Computed values

According to DD-PBE0 on HSE06 geometries, the V_{C}–S_{C} complex in 4H-SiC (4H polytype, charge +1, spin 1/2, on the hexagonal site of C and the quasi-cubic site of C, about Cs symmetry, nucleus: Si with 2 C at 2.01 Å, 1 Si at 2.33 Å and 1 S at 2.44 Å, 2.66 Å from the atom with the most spin) (remark: the isotropic part lacks core polarization) has an isotropic HFCC of ²⁹Si of 52.2 MHz and an anisotropic part b of the silicon-29 hyperfine interaction (where A∥ = a + 2b) of -7.37 MHz.
According to DD-PBE0 on HSE06 geometries, Ga on Si's site next to Te on Si's site in diamond cubic Si [Fd-3m] (charge 0, spin 1/2, about C3v symmetry, nucleus: Si with 3 Si at 2.33 to 2.34 Å and 1 Te at 2.62 Å, with the most spin, mean of 3 alike) (remark: the cell is far too small for this state; sensitive to the k-mesh; the isotropic part lacks core polarization) has an isotropic HFCC of ²⁹Si of -7.20 MHz and an anisotropic part b of the silicon-29 hyperfine interaction (where A∥ = a + 2b) of -7.55 MHz.